Task: estimate the r2SCAN+rVV10 with HSE06 band edges result for rhombohedral MgCN2 (01-12) on a monoclinic Ba3P14 (010) substrate.
Answer: valence band offset Ev(film) − Ev(substrate) -0.885 eV and conduction band offset Ec(film) − Ec(substrate) 1.71 eV

Task: estimate the r2SCAN+rVV10 result for a tetragonal Ba4As2O (001)/cubic CdSe (110) junction.
Answer: separation work 0.861 J m-2, shortest distance across the interface 2.50 angstrom and interfacial dipole shift -1.76 eV

Task: estimate the r2SCAN+rVV10 result for a L12 NbRh3 (111)/hexagonal Nb2GaC (0001) junction.
Answer: separation work 5.40 J m-2, shortest distance across the interface 2.49 angstrom and Φ(film) − Φ(substrate) 0.328 eV

Task: estimate the r2SCAN+rVV10 result for a tetragonal ZrH2 (101)/defect chalcopyrite ZnAl2Te4 (100) junction (remark: this method failed a lab check: work of separation).
Answer: separation work 0.531 J m-2

Task: estimate the r2SCAN meta-GGA result for Ge (110) contacted by ScSi.
Answer: energy per unit interface area 0.226 J m-2

Q: What does r2SCAN+rVV10 with HSE06 band edges give for TiO2 (101) (P42/mnm) on a hexagonal SrAgP (10-12) substrate?
A: The valence band offset Ev(film) − Ev(substrate) is -3.17 eV and the conduction band offset Ec(film) − Ec(substrate) is -0.742 eV.

Q: What does a dielectric-dependent hybrid + SOC give for the SrSn0.75Ge0.25O3/PbTiO3 heterojunction, coherently strained to (001)-oriented K0.5Ag0.5Ta0.75Sb0.25O3?
A: The valence band offset Ev(first layer) − Ev(second layer) is -1.55 eV, the theoretical band gap of the first layer is 3.99 eV and the theoretical band gap of the second layer is 2.44 eV.

Q: What does r2SCAN+rVV10 give for I41/amd YSi2(001) on P-3m1 CaMg2Sb2(0001), fit 2?
A: The shortest distance across the interface is 2.64 angstrom and the interfacial dipole shift is 0.777 eV.